Formula & Space group & System & Method & Remark & Result \\
\hline
(Li, Ta) co-doped layered hexagonal AlN with 12.5% Li and 12.5% Ta on the cation sites, layers held flat & - & stress-free, one quasi-random Al36Li6Ta6N48 cell & r2SCAN+rVV10 & not checked against measurements & a lattice parameter 3.348 Å; lattice parameter c 4.233 Å \\
perovskite KTaO3 with 6 Na for K in 8 formula units & - & one quasi-random cell, stress-free, space group P42mc, pseudocubic axes a ≤ b ≤ c & DFT-PBEsol & not checked against measurements & unit cell parameter a 3.920 Å; unit-cell dimension b 3.931 Å; c 3.931 Å; volume per formula unit 60.57 Å³ \\
(Zn, Zr) co-doped layered hexagonal Al0.75Sc0.25N with 2.08% Zn and 2.08% Zr on the cation sites, layers held flat & - & stress-free, one quasi-random Al34Sc12ZrZnN48 cell & DFT-PBEsol & not checked against measurements & a lattice parameter 3.410 Å; lattice parameter c 4.275 Å \\
zinc blende Al0.67Sc0.33N with Ca on 4.17% of the cation sites and Hf on 4.17% of the cation sites & - & stress-free, one quasi-random Al28Sc16Hf2Ca2N48 cell & DFT (LDA) & not checked against measurements & a lattice parameter 4.550 Å \\
magnesium-doped zinc blende BeO, 8.33 at.% on the cation sublattice & - & stress-free, one quasi-random Be44Mg4O48 cell & DFT-PBEsol & not checked against measurements & a lattice parameter 3.864 Å \\
(Zn, Ti) co-doped layered hexagonal AlN with 16.7% Zn and 16.7% Ti on the cation sites, layers held flat & - & clamped to the wurtzite phase's (0001) plane at +1% biaxial strain, one quasi-random Al32Zn8Ti8N48 cell & DFT-PBEsol & not checked against measurements & a lattice parameter 3.200 Å; lattice parameter c 4.452 Å \\
wurtzite BeO doped with 25% Zn on the cation sites & - & stress-free, one quasi-random Be36Zn12O48 cell & DFT-r2SCAN & not checked against measurements & a lattice parameter 2.830 Å; lattice parameter c 4.581 Å \\
(Mg, Ti) co-doped layered hexagonal AlN with 8.33% Mg and 8.33% Ti on the cation sites, layers held flat & - & clamped to the wurtzite phase's (0001) plane at +3% biaxial strain, one quasi-random Al40Mg4Ti4N48 cell & DFT-PBEsol & not checked against measurements & a lattice parameter 3.250 Å; lattice parameter c 4.269 Å \\
ZB AlN containing 8.33% zinc and 8.33% germanium (cation basis) & - & stress-free, one quasi-random Al40Zn4Ge4N48 cell & r2SCAN+rVV10 & not checked against measurements & a lattice parameter 4.387 Å \\
Sc,H-codoped polar orthorhombic Hf0.5Zr0.5O2 (Pca2₁) with Sc on 3.12% of cation sites and H on 1.56% of anion sites & - & stress-free, one quasi-random Zr16Hf15ScO63H cell & r2SCAN+rVV10 & not checked against measurements & a lattice parameter 5.245 Å; cell length b 5.039 Å; lattice parameter c 5.065 Å \\
B1-phase AlN with Mg occupying 12.5% and Ge occupying 12.5% of cation sites & - & stress-free, one quasi-random Al36Mg6Ge6N48 cell & DFT (LDA) & not checked against measurements & a lattice parameter 4.058 Å \\
layered hexagonal (held flat) GaN with Ca on 16.7% of the cation sites and Si on 16.7% of the cation sites & - & clamped to the wurtzite phase's (0001) plane at +2% biaxial strain, one quasi-random Ga32Ca8Si8N48 cell & DFT-PBEsol & not checked against measurements & a lattice parameter 3.302 Å; lattice parameter c 4.835 Å \\
B1-phase Al0.75Sc0.25N with Mg occupying 2.08% and Hf occupying 2.08% of cation sites & - & stress-free, one quasi-random Al34Sc12HfMgN48 cell & DFT-PBEsol & not checked against measurements & a lattice parameter 4.191 Å \\
layered hexagonal (held flat) AlN with Zn on 16.7% of the cation sites and Si on 16.7% of the cation sites & - & clamped to the wurtzite phase's (0001) plane at -2% biaxial strain, one quasi-random Al32Zn8Si8N48 cell & DFT (LDA) & not checked against measurements & a lattice parameter 3.018 Å; lattice parameter c 4.831 Å \\
rock salt AlN with Fe on 4.17% of the cation sites & - & stress-free, one quasi-random Al46Fe2N48 cell & DFT-PBEsol & not checked against measurements & a lattice parameter 4.055 Å \\
(110)-oriented BaTiO3/BaSnO3 perovskite superlattice & - & 1 and 1 cation planes in turn, stress-free, space group P4mm, pseudocubic axes a ≤ b & r2SCAN+rVV10 & not checked against measurements & unit cell parameter a 4.038 Å; unit-cell dimension b 4.038 Å; c 4.121 Å; volume per formula unit 67.18 Å³; avg. ∠M–X–M (X = anion linking MX₆ octahedra) 176.3 ° \\
zinc blende Al0.75Sc0.25N with Be on 8.33% of the cation sites and O on 8.33% of the anion sites & - & stress-free, one quasi-random Al32Sc12Be4N44O4 cell & DFT (LDA) & not checked against measurements & a lattice parameter 4.424 Å \\
ZB AlN containing 16.7% calcium and 16.7% tin (cation basis) & - & stress-free, one quasi-random Al32Ca8Sn8N48 cell & DFT (LDA) & not checked against measurements & a lattice parameter 4.564 Å \\
(Mg, Si) co-doped layered hexagonal AlN with 8.33% Mg and 8.33% Si on the cation sites, layers held flat & - & clamped to the wurtzite phase's (0001) plane at +2% biaxial strain, one quasi-random Al40Mg4Si4N48 cell & DFT-r2SCAN & not checked against measurements & a lattice parameter 3.175 Å; lattice parameter c 4.307 Å \\
(Be, Ge) co-doped layered hexagonal AlN with 25% Be and 25% Ge on the cation sites, layers held flat & - & stress-free, one quasi-random Al24Be12Ge12N48 cell & DFT-r2SCAN & not checked against measurements & a lattice parameter 3.172 Å; lattice parameter c 4.422 Å \\
(Nd, Al) co-substituted perovskite BaTiO3 (6 Nd on Ba sites and 6 Al on Ti sites per 8 formula units) & - & one quasi-random cell, stress-free, space group Ama2, pseudocubic axes a ≤ b ≤ c & r2SCAN+rVV10 & not checked against measurements & unit cell parameter a 3.792 Å; unit-cell dimension b 3.819 Å; c 3.819 Å; volume per formula unit 55.30 Å³; avg. ∠M–X–M (X = anion linking MX₆ octahedra) 167.5 °; maximum deviation from 90° of the angles between lattice vectors 0.2 ° \\
(Zn, Zr) co-doped layered hexagonal AlN with 16.7% Zn and 16.7% Zr on the cation sites, layers held flat & - & clamped to the wurtzite phase's (0001) plane at +3% biaxial strain, one quasi-random Al32Zn8Zr8N48 cell & DFT (LDA) & not checked against measurements & a lattice parameter 3.296 Å; lattice parameter c 4.418 Å \\
polar orthorhombic (Pca21) ZrO2 with Sr on 6.25% of the cation sites and Nb on 12.5% of the cation sites & - & stress-free, one quasi-random Zr26Nb4Sr2O64 cell & DFT-r2SCAN & not checked against measurements & a lattice parameter 5.307 Å; cell length b 5.084 Å; lattice parameter c 5.135 Å \\
(Mg, Ti) co-doped layered hexagonal Al0.67Sc0.33N with 4.17% Mg and 4.17% Ti on the cation sites, layers held flat & - & stress-free, one quasi-random Al28Sc16Ti2Mg2N48 cell & r2SCAN+rVV10 & not checked against measurements & a lattice parameter 3.449 Å; lattice parameter c 4.288 Å \\
Cu2Lu & Imma & - & DFT-r2SCAN & - & unit-cell parameter a 4.2166 Å; unit cell dimension b 6.5895 Å; c 7.1609 Å \\
zinc-doped zinc blende BeO, 41.7 at.% on the cation sublattice & - & stress-free, one quasi-random Be28Zn20O48 cell & DFT-PBEsol & not checked against measurements & a lattice parameter 4.107 Å \\
(Zn, Zr) co-doped layered hexagonal AlN with 8.33% Zn and 8.33% Zr on the cation sites, layers held flat & - & clamped to the wurtzite phase's (0001) plane at 0% biaxial strain, one quasi-random Al40Zn4Zr4N48 cell & r2SCAN+rVV10 & not checked against measurements & a lattice parameter 3.165 Å; lattice parameter c 4.545 Å \\
(Be, Ge) co-doped layered hexagonal AlN with 16.7% Be and 16.7% Ge on the cation sites, layers held flat & - & stress-free, one quasi-random Al32Be8Ge8N48 cell & DFT (LDA) & not checked against measurements & a lattice parameter 3.204 Å; lattice parameter c 4.245 Å \\
ZB AlN containing 12.5% gallium and 12.5% gadolinium (cation basis) & - & stress-free, one quasi-random Al36Ga6Gd6N48 cell & r2SCAN+rVV10 & not checked against measurements & a lattice parameter 4.496 Å \\
layered hexagonal (held flat) Zn0.67Mg0.33O with Sc on 12.5% of the cation sites and compensating vacancies on 6.25% of the cation sites & - & stress-free, one quasi-random Zn23Mg16Sc6O48 cell & DFT-PBEsol & not checked against measurements & a lattice parameter 3.492 Å; lattice parameter c 4.348 Å \\
zb-Zn0.67Mg0.33O:Ge with Ge on 4.17% of cation sites and compensating cation vacancies on 4.17% & - & stress-free, one quasi-random Zn28Mg16Ge2O48 cell & DFT (LDA) & not checked against measurements & a lattice parameter 4.507 Å \\
B1-phase Al0.75Sc0.25N with Zn occupying 2.08% and Hf occupying 2.08% of cation sites & - & stress-free, one quasi-random Al34Sc12HfZnN48 cell & DFT (LDA) & not checked against measurements & a lattice parameter 4.156 Å \\